Calculations on a (001) thin film of NiCu (approximately 8 Å in thickness, {10-11}-oriented with respect to the parent hexagonal axes) with r²SCAN yield a magnetic moment of 0.19 μB/atom.
Calculations on MnGeS4 (C2/m, no. 12) with r²SCAN yield a magnetic moment of 0.49 μB/atom.